Simulation summary

Crystal & Symmetry & System & experiment & Functional & Remark & Result \\
\hline
Ag₂GeTe₂O & Cmc2₁, No. 36 & - & - & HSEsol & - & calculated bandgap 0.53 eV \\
Sr3SSe2 & P-3m1 & -0.5% uniaxial strain along [1-100] & - & HISS & - & calculated bandgap 3.48 eV \\
ordered AlP₀.₂₅As₀.₂₅Sb₀.₅ & Pmm2, No. 25 & - & - & DFT-HSE06 & - & calculated bandgap 1.59 eV \\
ordered AgCdInTe₀.₅Se₂.₅ & P1, No. 1 & in the unit cell of Ag₂Zn₂In₂TeSe₅ & - & DFT-HSE06 & doubtful: this method may have relaxed the cell to another structure than the given one & calculated bandgap 0.87 eV \\
HgBaSe₂ & Amm2, No. 38 & - & - & DFT (LDA) & doubtful: it includes the strain energy of another functional's geometry & ΔEf -1.15 eV atom⁻¹ \\
ordered Hf₀.₅Zr₀.₅O₂ & Cmmm, No. 65 & ε_biax = +0.5% in the (100) plane & - & DFT-r2SCAN & - & calculated direct band gap 4.128 eV \\
MgKN₃O₆ & R3, No. 146 & - & - & SevenNet-0 (machine-learned potential) & - & stiffness matrix element C44 15.05 GPa; Poisson's ratio (Voigt–Reuss–Hill average) 0.309; vL (polycrystal) 3.901 km/s; polycrystalline shear wave velocity 2.051 km/s; Debye temperature ΘD from the average sound velocity 288.7 K \\
RuCuAl6 & Fm-3m & - & - & DFT-HSE06 & doubtful & mean density of states in a window of roughly ±0.2 eV centred on EF 0.272 states/eV per atom \\
In₂AgLiSe₂S₂ & C2, No. 5 & - & - & DFT-PBEsol & - & volume 24.7 Å^3/atom \\
ZnNa₂SiS₂Se₂ & Fmm2, No. 42 & ε_biax = +1.2% in the (010) plane & - & DFT-PBEsol & - & min. optical phonon freq. at Γ (imag. as negative) 62.40 cm^-1; average electronic part of the relative permittivity 4.791; direction-averaged n(0) 2.189 \\
CaGa3Ge & Cm & - & - & PET-OMat-S (machine-learned potential) & - & volume 21.5 Å^3/atom \\
TiSc₂SrO₆ & P3̄m1, No. 164 & in the unit cell of SrSc₂HfO₆ & - & DFT-PBEsol & - & calculated bandgap 1.68 eV \\
Pt₂CoHf & P4/mmm, No. 123 & - & - & DFT-r2SCAN & - & total magnetic moment per atom 0.25 μB per atom \\
NbW₃C₂N₂ & Pmm2, No. 25 & - & - & DFT-PBEsol & - & bulk resistivity at room temperature 27.3 μΩ-cm \\
Ca3Zn2Ga & P4/mmm & +0.5% biaxial strain in the (100) plane & - & r2SCAN+SOC & - & volume 24.5 Å^3/atom \\
ZnNiPdCa₂ & Imm2, No. 44 & under an applied pressure of 20 GPa & - & DFT-HSE06 & without LO-TO splitting & highest optical phonon frequency at Γ 297 cm^-1 \\
TaTlSrBaO₆ & F4̄3m, No. 216 & - & - & DFT-PBEsol & doubtful: the cell and its end members may not have kept one structure & E_mix (ref. Sr₂TlTaO₆ and Ba₂TlTaO₆, both Fm3̄m) 2.174 meV atom⁻¹ \\
GaAgSc & P6̄m2, No. 187 & -0.75% uniaxial deformation along [11̄00] & - & DFT-HSE06 & - & calculated bandgap 0.00 eV \\
SrRh2SiAs & I4mm & - & - & DFT (LDA) & - & volume 17.5 Å^3/atom \\
CaPdTe & F-43m & - & - & LAK & - & electron effective mass m* 0.07 m_e \\
rock-salt SnTe & Fm-3m & - & band gap 0.18 eV & HISS & - & calculated direct band gap 0.357 eV \\
Al₃GaInScP₆ & P3, No. 143 & - & - & DFT-r2SCAN & - & calculated density 3.088 g cm⁻³; average distance from each atom to its closest neighbor 2.394 Å; unit-cell edge length a 6.876 Å; unit-cell parameter c 6.517 Å; average distance from In to its 4 nearest neighbors 2.532 Å; average distance from Sc to its 4 nearest neighbors 2.540 Å \\
Mn₃BeS₄ & Cm, No. 8 & - & - & DFT-PBEsol & - & polycrystalline shear wave velocity 2.396 km/s; Debye temperature ΘD from the average sound velocity 307.4 K \\
GaBrI₂ & C2/m, No. 12 & - & - & r2SCAN+D3(BJ) & without LO-TO splitting & highest optical phonon frequency at Γ 278 cm^-1 \\
Cu₆PtIr & P4/mmm, No. 123 & - & - & DFT-r2SCAN & - & ΔEf -0.02 eV atom⁻¹ \\
ordered Sr₂Zn₀.₅Cd₀.₅PAs & Pm, No. 6 & - & - & DFT (LDA) & - & volume 27.0 Å^3/atom \\
Ir2CuAl & Fm-3m & - & - & MS0 & - & mean density of states in a window of roughly ±0.2 eV centred on EF 0.952 states/eV per atom; mean carrier speed at the Fermi energy 3.808 10⁵ m/s \\
PdTa₂ & P4/nmm, No. 129 & - & - & DFT-PBEsol & - & bulk elastic modulus 217 GPa \\
ZnCdHg3STe4 & Cm & - & - & MACE-MPA-0 (machine-learned potential) & - & polycrystalline shear wave velocity 1.501 km/s; Debye temperature ΘD from the average sound velocity 155.6 K \\
BiNbO₄ (bismuth niobate) & C2, No. 5 & in the unit cell of BiVO₄ & - & DFT-PBEsol & - & onset of the high-absorption region (α ≥ 10/μm) 4.036 eV; R(589 nm) 18.53 %; index of refraction n for 589 nm light 2.512; extinction coefficient at 589 nm 0.000; index of refraction n for 193 nm light 2.399; extinction coefficient at 193 nm 1.562 \\
WNbSi & Fmmm, No. 69 & in the unit cell of HfWSi & - & DFT-r2SCAN & - & average distance from each atom to its closest neighbor 2.604 Å; mean distance between the niobium site and the 15 closest atoms 3.018 Å \\
In₂MgCl₄ & C2/m, No. 12 & - & - & DD-r2SCANH & - & calculated bandgap 4.08 eV \\